Computed values

Q: What does TM give for tetragonal Y<sub>2</sub>HfPt<sub>3</sub>Si<sub>4</sub> in P-4m2?
A: The density of states within about 0.4 eV of the Fermi energy is 0.342 states/eV per atom.